Computed values

Task: estimate the ωB97X-D3(BJ) result for gaseous Rh(iPr-amd)⁺ (doublet, cation of: (N,N'-diisopropylacetamidinato)rhodium).
Answer: Hirshfeld charge on Rh 0.53 e, Hirshfeld charge on the N,N'-diisopropylacetamidinato ligand 0.47 e, integrated spin density on the Rh atom (Hirshfeld partitioning) 0.70 and Hirshfeld spin population on the N,N'-diisopropylacetamidinato ligand 0.30

Task: estimate the ωB97X-D3(BJ) result for gaseous RhCl(OH)⁻ (triplet, anion of: chloro(hydroxo)rhodium).
Answer: Hirshfeld charge on Rh -0.06 e, Hirshfeld charge on Cl -0.51 e, Hirshfeld charge of the hydroxo ligand -0.43 e, integrated spin density on the Rh atom (Hirshfeld partitioning) 1.78, integrated spin density on the Cl atom (Hirshfeld partitioning) 0.09 and sum of Hirshfeld spin populations on O and H of the hydroxo ligand 0.13

Task: estimate the ωB97X-D3(BJ) result for gaseous Rh(C5Me5)(CO)2⁺ (doublet, cation of: dicarbonyl(pentamethylcyclopentadienyl)rhodium).
Answer: Hirshfeld charge on Rh 0.32 e, Hirshfeld charge on the pentamethylcyclopentadienyl ligand 0.51 e, net charge on each carbonyl ligand from Hirshfeld population analysis 0.08 e, integrated spin density on the Rh atom (Hirshfeld partitioning) 0.43, Hirshfeld spin population on the pentamethylcyclopentadienyl ligand 0.42 and Hirshfeld-integrated spin density on each CO fragment 0.07

Task: estimate the ωB97X-D3(BJ) result for gaseous RhH(CO)2 (name: dicarbonylhydridorhodium).
Answer: Hirshfeld charge on Rh 0.12 e, Hirshfeld charge on H -0.04 e and net charge on each carbonyl ligand from Hirshfeld population analysis -0.04 e

Q: What does ωB97X-D3(BJ) give for gaseous RhCp(thf) (name: (cyclopentadienyl)(tetrahydrofuran)rhodium)?
A: The Hirshfeld charge on Rh is 0.14 e, the sum of Hirshfeld atomic charges over the C5H5 ligand is -0.30 e, the Hirshfeld charge on the tetrahydrofuran ligand is 0.15 e, the integrated spin density on the Rh atom (Hirshfeld partitioning) is 1.58, the Hirshfeld spin density on the cyclopentadienyl ligand is 0.36 and the Hirshfeld spin population on the tetrahydrofuran ligand is 0.06.

Task: estimate the ωB97X-D3(BJ) result for gaseous Rh(OAc)3 (name: tris(acetato)rhodium).
Answer: Hirshfeld charge on Rh 0.58 e and Hirshfeld charge on each acetato ligand -0.19 e

Task: estimate the ωB97X-D3(BJ) result for gaseous RhCp(thf)⁺ (doublet, cation of: (cyclopentadienyl)(tetrahydrofuran)rhodium).
Answer: Hirshfeld charge on Rh 0.45 e, sum of Hirshfeld atomic charges over the C5H5 ligand 0.24 e, Hirshfeld charge on the tetrahydrofuran ligand 0.31 e, integrated spin density on the Rh atom (Hirshfeld partitioning) 0.73, Hirshfeld spin density on the cyclopentadienyl ligand 0.24 and Hirshfeld spin population on the tetrahydrofuran ligand 0.04

Q: What does ωB97X-D3(BJ) give for gaseous RhCp(CO)(OH2)⁺ (doublet, cation of: aqua(carbonyl)(cyclopentadienyl)rhodium)?
A: The Hirshfeld charge on Rh is 0.39 e, the sum of Hirshfeld atomic charges over the C5H5 ligand is 0.28 e, the Hirshfeld charge of the carbonyl ligand is 0.09 e, the Hirshfeld charge on the aqua ligand is 0.25 e, the integrated spin density on the Rh atom (Hirshfeld partitioning) is 0.63 and the Hirshfeld spin density on the cyclopentadienyl ligand is 0.29.